Calculated properties

bimolecular surface reaction of Zn(C<sub>2</sub>H<sub>5</sub>)<sub>2</sub> and WCl<sub>6</sub> adsorbates to Zn(C<sub>2</sub>H<sub>5</sub>)<sub>2</sub>Cl and WCl<sub>5</sub> adsorbates on the (110) face of tungsten by harmonic transition-state theory on r2SCAN+rVV10//rev-vdW-DF2 (remark: the same calculation in rev-vdW-DF2 missed its lab check on barriers; a bond is so stretched that an adsorbate may be little more than its pieces; only an estimate, as no saddle converged) -> log10(k<sub>rev</sub>/s⁻¹) at 300 °C, per site at unit coverages -13.1
reaction Si2H6* → 2 SiH3* on Ni-terminated δ-Ni2Si(100) (axes b < a < c) precovered with 5.7 Cl per nm², 1.05 nm² cell by harmonic transition-state theory on RPBE//rev-vdW-DF2 (remark: a lower path, on which other bonds change too, may exist) -> log10(k<sub>rev</sub>/s⁻¹) at 300 °C, per site at unit coverages -6.3, log10 of the unblocked reaction probability per gas-surface encounter at 300 °C (no blocking by the layer) -13.4
reaction Cu(hfac)2* → Cu(CF3C(O)CC(CF3)O)(hfac)* + H* on Al/Cu-terminated θ-CuAl2(101), hfac: hexafluoroacetylacetonate by harmonic transition-state theory on RPBE//rev-vdW-DF2 (remark: the surface itself rearranges; the barrier may be far too high, as the path may not begin at the reactant's lowest pose; it probably has a faster way to split) -> log10(k<sub>rev</sub>/s⁻¹) at 300 °C, per site at unit coverages 3.7, reactive sticking coefficient at 300 °C (log10) -4.5
decomposition of Si<sub>3</sub>H<sub>8</sub>* to SiH<sub>3</sub>SiHSiH<sub>3</sub>* + H* over silicon-terminated NbSi<sub>2</sub>(10-12) with preadsorbed bromine (6.5 atoms/nm²), 1.53 nm² cell by harmonic transition-state theory on optB88-vdW//rev-vdW-DF2 (remark: the same calculation in rev-vdW-DF2 missed its lab check on clean surfaces' barriers; the surface itself rearranges; the layer rearranges into a higher form than its reference, and a lower one may exist; an adsorbed state may be short-lived; the barrier may be far too high, as the top wasn't joined to the reactant; getting through the layer probably has a higher barrier; no saddle, as the path falls straight to the products) -> log10(k<sub>rev</sub>/s⁻¹) at 300 °C, per site at unit coverages 4.0
the reaction CH3OH* → CH2OH* + H* on Mo(110) precovered with 10.7 O per nm², 1.12 nm² cell by harmonic transition-state theory on rev-vdW-DF2 (remark: this method missed its lab check on clean surfaces' barriers; the layer rearranges into a lower form than its reference; the layer has a lower arrangement that the search missed) -> log10(k<sub>rev</sub>/s⁻¹) at 300 °C, per site at unit coverages 4.2
splitting of adsorbed O<sub>2</sub> into 2 adsorbed oxygen atoms on the rhodium (111) surface carrying 9.9 CO species per square nanometer, 1.01 nm² cell by harmonic transition-state theory on RPBE//rev-vdW-DF2 -> log10(k<sub>rev</sub>/s⁻¹) at 300 °C, per site at unit coverages -8.3
reaction AlH(CH<sub>3</sub>)<sub>2</sub>* → AlH(CH<sub>3</sub>)* + CH<sub>3</sub>* on Al/Sc-terminated Al<sub>3</sub>Sc(111) precovered with 8.6 CH<sub>3</sub> per nm², 1.16 nm² cell by harmonic transition-state theory on rev-vdW-DF2 (remark: this method missed its lab check on clean surfaces' barriers; the layer rearranges into a higher form than its reference, and a lower one may exist) -> log10(k<sub>rev</sub>/s⁻¹) at 300 °C, per site at unit coverages 8.0
SiH<sub>3</sub>Cl* → SiH<sub>3</sub>* + Cl* step on Ni/Si-terminated NiSi(111) carrying 0.6 preadsorbed 1,4-diisopropyl-1,4-diazabutadiene (iPr-dad) ligands per nm², 1.54 nm² cell, iPr-dad: 1,4-diisopropyl-1,4-diazabutadiene by harmonic transition-state theory on optB88-vdW//rev-vdW-DF2 (remark: the same calculation in rev-vdW-DF2 missed its lab check on clean surfaces' barriers; the saddle is mainly another motion than the bond's breaking; further bonds break past the saddle) -> log10(k<sub>rev</sub>/s⁻¹) at 300 °C, per site at unit coverages -2.2, log10 of the unblocked reaction probability per gas-surface encounter at 300 °C (no blocking by the layer) -1.7
elementary step SiH<sub>4</sub>(ads) + F(ads) → SiH<sub>3</sub>(ads) + HF(ads) on Si-terminated TaSi<sub>2</sub>(10-12) at a precoverage of 15.7 F nm⁻², 1.53 nm² cell by harmonic transition-state theory on RPBE//rev-vdW-DF2 (remark: the surface itself rearranges; the layer rearranges into a lower form than its reference; the layer has a lower arrangement that the search missed; the search may have missed a lower arrangement of the layer; may include a further rebuilding of the surface; a lower path, on which other bonds change too, may exist) -> log10(k<sub>rev</sub>/s⁻¹) at 300 °C, per site at unit coverages -2.7
reaction Ir(EtCp)* → Ir(cyclo[C(CH2CH2)CHCHCHCH])* + H* on Ir(100) by harmonic transition-state theory on RPBE//rev-vdW-DF2 (remark: an adsorbate's ring lies on the surface, and has nearly left its metal) -> log10(k<sub>rev</sub>/s⁻¹) at 300 °C, per site at unit coverages 7.6
Si<sub>3</sub>H<sub>8</sub>(a) → SiH<sub>3</sub>SiHSiH<sub>3</sub>(a) + H(a) on the Si-terminated (110) face of Mo<sub>5</sub>Si<sub>3</sub> by harmonic transition-state theory on optB88-vdW//rev-vdW-DF2 (remark: the same calculation in rev-vdW-DF2 missed its lab check on barriers; it probably has a faster way to split; a reactant or product has no intact minimum) -> log10(k<sub>rev</sub>/s⁻¹) at 300 °C, per site at unit coverages 1.3
CH<sub>3</sub>CH<sub>2</sub>I(ads) → CH<sub>2</sub>CH<sub>2</sub>I(ads) + H(ads) on Ru(0001) at a PF<sub>3</sub> precoverage of 2.9 nm⁻², 1.02 nm² cell by harmonic transition-state theory on optB88-vdW//rev-vdW-DF2 (remark: the same calculation in rev-vdW-DF2 missed its lab check on clean surfaces' barriers; an adsorbed state may be short-lived) -> log10(k<sub>rev</sub>/s⁻¹) at 300 °C, per site at unit coverages 4.9
*Ta(CH<sub>3</sub>)<sub>3</sub>(NH<sub>2</sub>)Cl<sub>2</sub> + *H → *Ta(CH<sub>3</sub>)<sub>2</sub>(NH<sub>2</sub>)Cl<sub>2</sub> + *CH<sub>4</sub> step over N-terminated ε-phase TaN(10-11) by harmonic transition-state theory on RPBE//rev-vdW-DF2 (remark: a bond is so stretched that an adsorbate may be little more than its pieces; the barrier may be far too high, as the path may not begin at the reactant's lowest pose; the path may not begin at the reactant's pose; no saddle, as the path falls straight to the products) -> log10(k<sub>rev</sub>/s⁻¹) at 300 °C, per site at unit coverages -10.1
the reaction Si2H6* → SiH3SiH2* + H* on Co/Si-terminated CoSi(100) precovered with 3.4 CH2CHCH2 per nm², 1.17 nm² cell by harmonic transition-state theory on optB88-vdW//rev-vdW-DF2 (remark: the same calculation in rev-vdW-DF2 missed its lab check on clean surfaces' barriers; the layer rearranges into a higher form than its reference, and a lower one may exist) -> log10(k<sub>rev</sub>/s⁻¹) at 300 °C, per site at unit coverages 12.8, log10 of the unblocked reaction probability per gas-surface encounter at 300 °C (no blocking by the layer) 0.0
the reaction Co(tmeda)Cl2* + O* → Co(CH3N(CH3)CH2CHN(CH3)CH3)Cl2* + OH* on Co(0001), tmeda: tetramethylethylenediamine by harmonic transition-state theory on r2SCAN+rVV10//rev-vdW-DF2 (remark: the same calculation in rev-vdW-DF2 missed its lab check on barriers; its magnetic state may differ from rev-vdW-DF2's; the barrier may be far too high, as the path may not begin at the reactant's lowest pose; further bonds break past the saddle) -> log10(k<sub>rev</sub>/s⁻¹) at 300 °C, per site at unit coverages 0.8
reaction Si2H6* + F* → SiH3SiH2* + HF* on Ru/Si-terminated CsCl-type RuSi(110) precovered with 12.3 F per nm², 0.97 nm² cell by harmonic transition-state theory on rev-vdW-DF2 (remark: this method missed its lab check on clean surfaces' barriers; the surface itself rearranges; the layer rearranges into a lower form than its reference; a pose with a barely broken bond is lower; an adsorbate has partly split; an adsorbed state may be short-lived; the layer has a lower arrangement that the search missed; may include a further rebuilding of the surface; only an estimate, as no saddle converged) -> log10(k<sub>rev</sub>/s⁻¹) at 300 °C, per site at unit coverages 3.3
reaction N2* → 2 N* on Sc/Si-terminated ScSi(010) (axes c < a < b) by harmonic transition-state theory on RPBE//rev-vdW-DF2 (remark: a lower minimum than the products' lies just after the saddle; an earlier saddle may be higher; no saddle was found on the path) -> log10(k<sub>rev</sub>/s⁻¹) at 300 °C, per site at unit coverages 2.5
elementary step BF<sub>3</sub>* + * → BF<sub>2</sub>* + F* on Pt(111) by harmonic transition-state theory on RPBE//rev-vdW-DF2 -> log10(k<sub>rev</sub>/s⁻¹) at 300 °C, per site at unit coverages 10.5, reactive sticking coefficient at 300 °C (log10) -18.7
reaction MoH2Cp2* → MoH2(cyclo[CCHCHCHCH])(Cp)* + H* on Mo/Si-terminated tetragonal MoSi2(110) by harmonic transition-state theory on rev-vdW-DF2 (remark: this method missed its lab check on barriers; an adsorbate's ring lies on the surface, and has nearly left its metal) -> log10(k<sub>rev</sub>/s⁻¹) at 300 °C, per site at unit coverages 3.0
the reaction SiH3CH3* → SiH2CH3* + H* on Si-terminated PtSi(011) (axes b < a < c) precovered with 7.6 F per nm², 1.58 nm² cell by harmonic transition-state theory on rev-vdW-DF2 (remark: this method missed its lab check on clean surfaces' barriers; the surface itself rearranges; the layer rearranges into a lower form than its reference; an adsorbed state may be short-lived; the layer has a lower arrangement that the search missed; the saddle has no imaginary mode on a rigid slab; counts from the reactant's rearranged layer; the top may be too high, as its layer is in a higher form than the reactant's; may include a further rebuilding of the surface) -> log10(k<sub>rev</sub>/s⁻¹) at 300 °C, per site at unit coverages 6.0
Si<sub>3</sub>H<sub>8</sub>* → SiH<sub>3</sub>SiH<sub>2</sub>* + SiH<sub>3</sub>* on silicon-terminated tetragonal WSi<sub>2</sub>(112) with 4.8 preadsorbed CH<sub>3</sub>/nm², 1.24 nm² cell by harmonic transition-state theory on rev-vdW-DF2 (remark: this method missed its lab check on clean surfaces' barriers; the layer rearranges into a higher form than its reference, and a lower one may exist; the barrier may be too high, as the path starts above the reactants' lowest state; DFT didn't follow the whole path) -> log10(k<sub>rev</sub>/s⁻¹) at 300 °C, per site at unit coverages 3.4
reaction Co(iPr-amd)2* → Co(iPr-amd)* + iPr-amd* on Co/Si-terminated CoSi2(110), iPr-amd: N,N'-diisopropylacetamidinate by harmonic transition-state theory on RPBE//rev-vdW-DF2 (remark: the surface itself rearranges; may be bound too weakly, as this method favours another spin; DFT didn't follow the whole path; further bonds break past the saddle) -> log10(k<sub>rev</sub>/s⁻¹) at 300 °C, per site at unit coverages -21.6, reactive sticking coefficient at 300 °C (log10) -22.4
NH<sub>2</sub> + O → NH + OH reaction with all species adsorbed on Si/Ti-terminated Ti<sub>5</sub>Si<sub>3</sub>(0001) by harmonic transition-state theory on RPBE//rev-vdW-DF2 (remark: the program warned about an electronic state; a much lower path may exist) -> log10(k<sub>rev</sub>/s⁻¹) at 300 °C, per site at unit coverages -3.5
the reaction SiH3CH3* → CH3* + SiH3* on Si-terminated IrSi(011) (axes b < a < c) precovered with 4.4 PF3 per nm², 1.57 nm² cell by harmonic transition-state theory on r2SCAN+rVV10//rev-vdW-DF2 (remark: the same calculation in rev-vdW-DF2 missed its lab check on clean surfaces' barriers; an adsorbed state may be short-lived) -> log10(k<sub>rev</sub>/s⁻¹) at 300 °C, per site at unit coverages -9.2